Computed values

Task: estimate the CCSD(T)//ωB97X-D3(BJ) result for the gas-phase DI channel e⁻ + WSCl₄ → 2e⁻ + WSCl₃⁺ + Cl (remark: not checked against measurements; some of this molecule's thresholds have a large triples correction).
Answer: thermochemical threshold energy at 0 K 10.55 eV

Task: estimate the r2SCAN+rVV10 result for the band of the bend of OH bonded to two Hf (the higher in wavenumber of 2 such; one mode per cell) at the reacting site before the step O-H* + ZnEt2 → O-ZnEt* + C2H6 on hydroxylated monoclinic HfO₂(-111) with terminal and bridging OH densities of 2.3 and 2.3 nm⁻² respectively (1.3 nm² cell) (remark: such values missed their lab check in r2SCAN+rVV10).
Answer: harmonic wavenumber 1089 cm-1 and harmonic wavenumber with D in place of H 790 cm-1

Task: estimate the r2SCAN meta-GGA result for a Zn atom (bonded to 4 O; to 5 O without the defect; 3.89 Å from the defect) at an O vacancy holding two H (charge 0; as two H on metals; the missing O was bonded to 1 In and 3 Zn; nearest metals Zn at 1.9 Å, Zn at 2.1 Å, Zn at 2.3 Å, In at 2.6 Å and Zn at 3.1 Å) in a-In–Ga–Zn–O with cation ratio In:Ga:Zn = 1:1:4 (remark: such values missed their lab check; a learned potential made the glass).
Answer: quadrupole coupling C_Q of ⁶⁷Zn -13.5 MHz and field-gradient asymmetry η 0.79

Task: estimate the transition-state theory on r2SCAN+rVV10 (no better than guessing on published processes) result for the initial uptake of HfCl4 after the inhibitor trimethoxy(propyl)silane (100 Pa; a full layer wherever it stays) on bare Cu(111) versus amorphous TiO2 with 4.1 OH per nm² (precursor at 10 Pa) (remark: this method missed its lab check on sticking probabilities; first steps on ideal surfaces, not a film's selectivity; one patch of a glass that a learned potential made; the limits are for a further step that takes 1 s or no time; this approach missed its lab check on selectivity; uptake on TiO2 is rough).
Answer: lower limit of log10 of the uptake rate on Cu(111) over that on TiO2 (150 °C) -2.8, lower limit of log10 of the uptake rate on Cu(111) over that on TiO2 (250 °C) -4.5, lower limit of log10 of the uptake rate on Cu(111) over that on TiO2 (350 °C) -5.6, upper limit of log10 of the uptake rate on Cu(111) over that on TiO2 (150 °C) 0.3, upper limit of log10 of the uptake rate on Cu(111) over that on TiO2 (250 °C) 1.0 and upper limit of log10 of the uptake rate on Cu(111) over that on TiO2 (350 °C) 1.6